Simulation summary

crystal  symmetry  method  result  lab value
V5Si3B  P63/mcm  DFT (PBE)  volumetric mass density 5.34 g/cc; energy above the lowest-energy combination of other phases 3 meV per atom; E_coh per atom 5.85 eV atom⁻¹; density of states at the Fermi level 0.63 per eV per atom  -
scheelite-type sodium bismuth tungstate  I-4  r2SCAN meta-GGA  volumetric mass density 7.61 g/cc; energy above the lowest-energy combination of other phases -11 meV per atom; E_coh per atom 5.66 eV atom⁻¹  -
Tl2CuRhBr6  Fm-3m  r²SCAN+rVV10  volumetric mass density 6.68 g/cc; energy above the lowest-energy combination of other phases 47 meV per atom; E_coh per atom 2.97 eV atom⁻¹  -
KNa2BN2  I4/mmm  r2SCAN meta-GGA  volumetric mass density 2.26 g/cc; energy above the lowest-energy combination of other phases -36 meV per atom; E_coh per atom 3.78 eV atom⁻¹  -
Rb4NiO3  R3  r2SCAN meta-GGA  volumetric mass density 4.13 g/cc; energy above the lowest-energy combination of other phases 71 meV per atom; E_coh per atom 3.16 eV atom⁻¹  -
RhIn6  Pmn21  r2SCAN meta-GGA  volumetric mass density 7.76 g/cc; energy above the lowest-energy combination of other phases 8 meV per atom; E_coh per atom 3.05 eV atom⁻¹; density of states at the Fermi level 0.35 per eV per atom  -
Rb2Mo3Se7  P321  r2SCAN meta-GGA  volumetric mass density 4.97 g/cc; energy above the lowest-energy combination of other phases 49 meV per atom; E_coh per atom 3.85 eV atom⁻¹  -
CsGaS2-mC16  C2/c  r2SCAN meta-GGA  volumetric mass density 3.51 g/cc; energy above the lowest-energy combination of other phases 12 meV per atom; E_coh per atom 3.61 eV atom⁻¹  -
NaCaYF6  P3  r2SCAN meta-GGA  volumetric mass density 4.05 g/cc; energy above the lowest-energy combination of other phases -6 meV per atom; E_coh per atom 5.49 eV atom⁻¹  -
Pb2MnTcO6  Fm-3m  r²SCAN+rVV10  volumetric mass density 9.34 g/cc; energy above the lowest-energy combination of other phases 52 meV per atom; E_coh per atom 4.97 eV atom⁻¹  -
LuB3O6  Ibam  r2SCAN meta-GGA  volumetric mass density 5.30 g/cc; energy above the lowest-energy combination of other phases 31 meV per atom; E_coh per atom 6.93 eV atom⁻¹  -
Cs2PdI5  P4/mmm  r²SCAN+rVV10  volumetric mass density 4.69 g/cc; energy above the lowest-energy combination of other phases 13 meV per atom; E_coh per atom 2.68 eV atom⁻¹; density of states at the Fermi level 0.13 per eV per atom  -
potassium pyrosulfate  Imm2  r2SCAN meta-GGA  volumetric mass density 2.36 g/cc; energy above the lowest-energy combination of other phases 61 meV per atom; E_coh per atom 4.22 eV atom⁻¹  K2S2O7 (C2/c): density 2.512 g/cm³ (298 K)
zinc tin nitride  Pmc21  r2SCAN meta-GGA  volumetric mass density 6.55 g/cc; energy above the lowest-energy combination of other phases -70 meV per atom; E_coh per atom 3.67 eV atom⁻¹  -
hexagonal cesium manganese fluoride  P63/mmc  r²SCAN+U  volumetric mass density 4.79 g/cc; energy above the lowest-energy combination of other phases -17 meV per atom  -
RbCr2PS  I4mm  r2SCAN meta-GGA  volumetric mass density 3.74 g/cc; energy above the lowest-energy combination of other phases 104 meV per atom; E_coh per atom 3.51 eV atom⁻¹; density of states at the Fermi level 0.62 per eV per atom  -